First-principles data

Task: estimate the DFT-r2SCAN result for an In atom (bonded to 6 O; 3.80 Å from the defect) at an O vacancy (charge +2; the missing O was bonded to 1 In, 2 Ga and 1 Zn; nearest metals In at 2.1 Å, Zn at 2.3 Å, Ga at 2.4 Å, Ga at 2.4 Å and In at 2.8 Å) in amorphous In-Ga-Zn oxide (In:Ga:Zn = 1:3:2) (remark: not checked against measurements; a learned potential made the glass; without the cell's charged background, about 0.2 eV higher per unit of positive charge; with the core hole its sign may differ).
Answer: initial-state In 1s core-level shift (CLS) from the mean In binding energy in the defect-free film -0.08 eV and initial-state ΔBE(In 1s) vs. the same atom without the defect 0.05 eV

Task: estimate the DFT-r2SCAN result for an In atom (bonded to 6 O; 3.30 Å from the defect) at an O vacancy with one H 2.9 Å away (charge -1; as H on metal; the missing O was bonded to 2 In, 1 Ga and 1 Zn; the metals nearest to the vacant site are Ga at 1.4 Å, In at 2.0 Å, In at 2.2 Å, Zn at 2.4 Å and Ga at 3.2 Å) in amorphous In-Ga-Zn oxide (In:Ga:Zn = 3:1:1) (remark: not checked against measurements; a learned potential made the glass; the structure isn't a minimum in HSE06; it may ionize in a larger cell; metals trap two of the electrons, and in HSE06 such forms are almost never as stable as charge +1; without the cell's charged background, about 0.2 eV higher per unit of positive charge; with the core hole its sign may differ).
Answer: initial-state In 1s core-level shift (CLS) from the mean In binding energy in the defect-free film -0.43 eV and initial-state ΔBE(In 1s) vs. the same atom without the defect -0.07 eV

Task: estimate the DFT-r2SCAN result for an In atom (bonded to 6 O; 2.58 Å from the defect) at an O vacancy holding two H (charge +2; as one H on metal and a hydroxyl; the missing O was bonded to 3 Ga; nearest metals Ga at 1.5 Å, Zn at 2.9 Å, Ga at 3.0 Å, Ga at 3.0 Å and Ga at 3.0 Å) in amorphous In-Ga-Zn oxide (In:Ga:Zn = 1:4:1) (remark: not checked against measurements; a learned potential made the glass; includes a lasting rearrangement of the glass; without the cell's charged background, about 0.2 eV higher per unit of positive charge; with the core hole its sign may differ).
Answer: initial-state In 1s core-level shift (CLS) from the mean In binding energy in the defect-free film -0.26 eV and initial-state ΔBE(In 1s) vs. the same atom without the defect -0.05 eV

Q: What does DFT-r2SCAN give for an In atom (bonded to 5 O; 3.00 Å from the defect) at interstitial H (charge +1; as a hydroxyl; nearest metals Ga at 2.3 Å, Ga at 2.6 Å, In at 2.7 Å, Ga at 2.8 Å and In at 3.0 Å) in amorphous 1:2:1 indium-gallium-zinc oxide (remark: not checked against measurements; a learned potential made the glass; without the cell's charged background, about 0.2 eV higher per unit of positive charge; with the core hole its sign may differ)?
A: The initial-state In 1s core-level shift (CLS) from the mean In binding energy in the defect-free film is -0.10 eV and the initial-state ΔBE(In 1s) vs. the same atom without the defect is 0.22 eV.

Task: estimate the DFT-r2SCAN result for an In atom (with a share of the trapped electrons; neighbours O at 2.16, 2.19, 2.26, 2.29 and 2.35 Å; nearest metal In at 2.75 Å; 2.08 Å from the defect) at an O vacancy (charge 0; the missing O was bonded to 4 In; nearest metals In at 1.8 Å, In at 2.1 Å, In at 2.3 Å, In at 2.7 Å and Ga at 3.7 Å) in a-InGaO (In:Ga = 2:1) (remark: not checked against measurements; a learned potential made the glass; with the core hole its sign may differ).
Answer: initial-state In 1s core-level shift (CLS) from the mean In binding energy in the defect-free film 0.17 eV and initial-state ΔBE(In 1s) vs. the same atom without the defect 0.24 eV

Q: What does DFT-r2SCAN give for an In atom (bonded to 4 O; 3.60 Å from the defect) at an O vacancy with one H 3.6 Å away (charge -1; as H on metal; the missing O was bonded to 4 Zn; the metals nearest to the vacant site are Zn at 1.6 Å, In at 1.6 Å, Zn at 1.9 Å, Zn at 3.3 Å and Zn at 3.5 Å) in amorphous 1:3:6 indium-gallium-zinc oxide (remark: not checked against measurements; a learned potential made the glass; metals trap two of the electrons, and in HSE06 such forms are almost never as stable as charge +1; without the cell's charged background, about 0.2 eV higher per unit of positive charge; with the core hole its sign may differ)?
A: The initial-state In 1s core-level shift (CLS) from the mean In binding energy in the defect-free film is 0.48 eV and the initial-state ΔBE(In 1s) vs. the same atom without the defect is 0.16 eV.

Task: estimate the DFT-r2SCAN result for an In atom (bonded to 5 O; to 6 O without the defect; 2.10 Å from the defect) at an O vacancy (charge +2; the missing O was bonded to 3 In; nearest metals In at 2.1 Å, In at 2.5 Å, In at 2.8 Å, Zn at 3.0 Å and Zn at 3.3 Å) in a-InZnO (In:Zn = 2:1) (remark: not checked against measurements; a learned potential made the glass; includes a lasting rearrangement of the glass; without the cell's charged background, about 0.2 eV higher per unit of positive charge; with the core hole its sign may differ).
Answer: initial-state In 1s core-level shift (CLS) from the mean In binding energy in the defect-free film 0.31 eV and initial-state ΔBE(In 1s) vs. the same atom without the defect 0.00 eV

Task: estimate the DFT-r2SCAN result for an In atom (bonded to 6 O and 1 H; to 6 O without the defect; 2.32 Å from the defect) at interstitial H (charge -1; as H on metal; nearest metals In at 1.8 Å, In at 2.3 Å, Ga at 2.4 Å, Ga at 2.6 Å and Ga at 2.9 Å) in amorphous In-Ga oxide (In:Ga = 3:1) (remark: not checked against measurements; a learned potential made the glass; it may ionize in a larger cell; usually not the lowest form at this charge; without the cell's charged background, about 0.2 eV higher per unit of positive charge; with the core hole its sign may differ).
Answer: initial-state In 1s core-level shift (CLS) from the mean In binding energy in the defect-free film 0.03 eV and initial-state ΔBE(In 1s) vs. the same atom without the defect 0.04 eV

Q: What does DFT-r2SCAN give for an In atom (bonded to 5 O; 2.64 Å from the defect) at interstitial H (charge -1; as a hydroxyl; nearest metals In at 2.6 Å, In at 2.7 Å, In at 2.7 Å, In at 3.0 Å and In at 3.1 Å) in amorphous In-Zn oxide (In:Zn = 5:1) (remark: not checked against measurements; a learned potential made the glass; it may ionize in a larger cell; metals trap two of the electrons, and in HSE06 such forms are almost never as stable as charge +1; includes a lasting rearrangement of the glass; without the cell's charged background, about 0.2 eV higher per unit of positive charge; with the core hole its sign may differ)?
A: The initial-state In 1s core-level shift (CLS) from the mean In binding energy in the defect-free film is 0.14 eV and the initial-state ΔBE(In 1s) vs. the same atom without the defect is 0.56 eV.

Task: estimate the DFT-r2SCAN result for an In atom (bonded to 6 O; 3.79 Å from the defect) at interstitial H (charge +1; as a hydroxyl; nearest metals Zn at 2.4 Å, Zn at 2.5 Å, Zn at 2.5 Å, In at 2.6 Å and Zn at 2.6 Å) in a-InZnO (In:Zn = 1:2) (remark: not checked against measurements; a learned potential made the glass; without the cell's charged background, about 0.2 eV higher per unit of positive charge; with the core hole its sign may differ).
Answer: initial-state In 1s core-level shift (CLS) from the mean In binding energy in the defect-free film 0.22 eV and initial-state ΔBE(In 1s) vs. the same atom without the defect 0.01 eV

Task: estimate the DFT-r2SCAN result for an In atom (bonded to 5 O; to 4 O without the defect; 3.56 Å from the defect) at interstitial H (charge +1; as a hydroxyl; nearest metals Ga at 2.4 Å, Ga at 2.6 Å, In at 2.8 Å, In at 3.1 Å and Zn at 3.3 Å) in amorphous InGaZnO4 of low density (5.24 g/cm³) (remark: not checked against measurements; a learned potential made the glass; includes a lasting rearrangement of the glass; without the cell's charged background, about 0.2 eV higher per unit of positive charge; with the core hole its sign may differ).
Answer: initial-state In 1s core-level shift (CLS) from the mean In binding energy in the defect-free film 0.43 eV and initial-state ΔBE(In 1s) vs. the same atom without the defect 0.35 eV

Q: What does DFT-r2SCAN give for an In atom (bonded to 5 O; 3.48 Å from the defect) at an O vacancy holding one H (charge -1; as H on metal; the missing O was bonded to 3 In and 1 Zn; nearest metals In at 2.1 Å, In at 2.1 Å, Zn at 2.2 Å, In at 2.6 Å and Zn at 3.7 Å) in amorphous 10:1:1 indium-gallium-zinc oxide (remark: not checked against measurements; a learned potential made the glass; it may ionize in a larger cell; metals trap two of the electrons, and in HSE06 such forms are almost never as stable as charge +1; without the cell's charged background, about 0.2 eV higher per unit of positive charge; with the core hole its sign may differ)?
A: The initial-state In 1s core-level shift (CLS) from the mean In binding energy in the defect-free film is -0.02 eV and the initial-state ΔBE(In 1s) vs. the same atom without the defect is 0.00 eV.

Task: estimate the DFT-r2SCAN result for an In atom (bonded to 5 O; to 6 O without the defect; 3.81 Å from the defect) at an O vacancy (charge +2; the missing O was bonded to 1 In and 2 Ga; nearest metals Ga at 2.0 Å, Ga at 2.3 Å, In at 2.5 Å, Ga at 2.9 Å and Ga at 3.1 Å) in a-InGaO (In:Ga = 1:2) (remark: not checked against measurements; a learned potential made the glass; without the cell's charged background, about 0.2 eV higher per unit of positive charge; with the core hole its sign may differ).
Answer: initial-state In 1s core-level shift (CLS) from the mean In binding energy in the defect-free film 0.23 eV and initial-state ΔBE(In 1s) vs. the same atom without the defect 0.15 eV

Task: estimate the DFT-r2SCAN result for an In atom (bonded to 6 O; 3.07 Å from the defect) at interstitial H (charge -1; as H on metal; nearest metals Ga at 1.6 Å, In at 2.0 Å, In at 3.1 Å, In at 3.3 Å and In at 3.4 Å) in amorphous 4:1:1 indium-gallium-zinc oxide (remark: not checked against measurements; a learned potential made the glass; usually not the lowest form at this charge; includes a lasting rearrangement of the glass; without the cell's charged background, about 0.2 eV higher per unit of positive charge; with the core hole its sign may differ).
Answer: initial-state In 1s core-level shift (CLS) from the mean In binding energy in the defect-free film -0.10 eV and initial-state ΔBE(In 1s) vs. the same atom without the defect 0.22 eV

Task: estimate the DFT-r2SCAN result for an In atom (bonded to 5 O; 2.42 Å from the defect) at an O vacancy with one H 3.5 Å away (charge -1; as H on metal; the missing O was bonded to 1 In, 1 Ga and 1 Zn; the metals nearest to the vacant site are Zn at 1.7 Å, In at 1.9 Å, In at 2.4 Å, Zn at 3.3 Å and In at 3.4 Å) in amorphous 2:1:2 indium-gallium-zinc oxide (remark: not checked against measurements; a learned potential made the glass; it may ionize in a larger cell; metals trap two of the electrons, and in HSE06 such forms are almost never as stable as charge +1; without the cell's charged background, about 0.2 eV higher per unit of positive charge; with the core hole its sign may differ).
Answer: initial-state In 1s core-level shift (CLS) from the mean In binding energy in the defect-free film -0.34 eV and initial-state ΔBE(In 1s) vs. the same atom without the defect -0.14 eV

Q: What does DFT-r2SCAN give for an In atom (bonded to 5 O; 2.94 Å from the defect) at an O vacancy (charge +2; the missing O was bonded to 2 In and 2 Zn; nearest metals Zn at 2.3 Å, Zn at 2.4 Å, In at 2.4 Å, In at 2.7 Å and Zn at 2.9 Å) in amorphous In-Zn oxide (In:Zn = 1:5) (remark: not checked against measurements; a learned potential made the glass; without the cell's charged background, about 0.2 eV higher per unit of positive charge; with the core hole its sign may differ)?
A: The initial-state In 1s core-level shift (CLS) from the mean In binding energy in the defect-free film is 0.36 eV and the initial-state ΔBE(In 1s) vs. the same atom without the defect is 0.10 eV.